Task: estimate the MACE-MPA-0 (machine-learned potential) result for MgCdZn2O4 [R3m] ((11-20) plane strained biaxially by +2%).
Answer: energy relative to the unstrained cell 6.047 meV/atom and mean in-plane stress, positive in tension 3.610 GPa

Task: estimate the HSE06 result for Hf3Pt2CoAl3 [P-62m].
Answer: volume 16.7 Å³ per atom